{"formula": "gaseous InMe2(NMe3)", "case": "name: dimethyl(trimethylamine)indium", "xc": "CCSD(T)//ωB97X-D3(BJ)", "remark": "not checked against measurements", "vertical ionization energy [eV]": 5.88, "adiabatic ionization energy [eV]": 4.93, "vertical electron affinity [eV]": 0.34, "adiabatic electron affinity [eV]": 0.85, "anion vertical detachment energy [eV]": 1.28}
{"formula": "gaseous Pt(CO)2(py)", "case": "name: dicarbonyl(pyridine)platinum", "xc": "B2GP-PLYP-D3(BJ)//ωB97X-D3(BJ)", "remark": "not checked against measurements", "vertical ionization energy [eV]": 8.12, "adiabatic ionization energy [eV]": 7.17, "vertical electron affinity [eV]": 0.13, "adiabatic electron affinity (the anion is in loosely held pieces) [eV]": 0.55, "anion vertical detachment energy (the anion is in loosely held pieces) [eV]": 1.28}
{"formula": "gaseous Nb(iPr)F4", "case": "name: tetrafluoro(isopropyl)niobium", "xc": "ωB97M-V//ωB97X-D3(BJ)", "remark": "not checked against measurements", "vertical ionization energy [eV]": 10.23, "adiabatic ionization energy [eV]": 8.99, "vertical electron affinity [eV]": 1.01, "adiabatic electron affinity [eV]": 1.67, "anion vertical detachment energy [eV]": 2.19}
{"formula": "gaseous Mo(CO)5(NMe3)", "case": "name: pentacarbonyl(trimethylamine)molybdenum", "xc": "PBE0-D3(BJ)//ωB97X-D3(BJ)", "remark": "not checked against measurements", "vertical ionization energy [eV]": 7.67, "adiabatic ionization energy [eV]": 7.44, "vertical electron affinity [eV]": 0.39, "adiabatic electron affinity (the anion is in loosely held pieces) [eV]": 0.89, "anion vertical detachment energy (the anion is in loosely held pieces) [eV]": 2.15}
{"formula": "gaseous CuCp(NH3)", "case": "name: ammine(cyclopentadienyl)copper", "xc": "CCSD(T)//ωB97X-D3(BJ)", "remark": "not checked against measurements", "vertical ionization energy [eV]": 6.96, "adiabatic ionization energy [eV]": 6.84}
{"formula": "gaseous Sc(NMe2)2(OH)", "case": "name: bis(dimethylamido)(hydroxo)scandium", "xc": "PBE0-D3(BJ)//ωB97X-D3(BJ)", "remark": "not checked against measurements", "vertical ionization energy [eV]": 7.32, "adiabatic ionization energy [eV]": 7.03, "adiabatic electron affinity [eV]": 0.30, "anion vertical detachment energy [eV]": 0.57}
{"formula": "gaseous TiF4(OH2)", "case": "name: aquatetrafluorotitanium", "xc": "CCSD(T)//ωB97X-D3(BJ)", "remark": "not checked against measurements", "vertical ionization energy [eV]": 14.02, "vertical electron affinity [eV]": 0.33, "adiabatic electron affinity (the anion is in loosely held pieces) [eV]": 1.62}
{"formula": "gaseous Fe(iPr-amd)2", "case": "name: bis(N,N'-diisopropylacetamidinato)iron", "xc": "r2SCAN-D4//ωB97X-D3(BJ)", "remark": "not checked against measurements", "vertical ionization energy [eV]": 5.65, "adiabatic ionization energy [eV]": 5.45}